Computed values

compound & case & functional & HOMO energy relative to the vacuum level on the atom's side [eV] & lowest unoccupied eigenvalue aligned to the electrostatic vacuum potential on the atom's side [eV] \\
\hline
single Pd atom on freestanding pristine monolayer 1H-MoTe$_2$ & adsorption geometry, 63-atom sheet under periodic boundary conditions & r2SCAN+rVV10 & -4.99 & -3.83 \\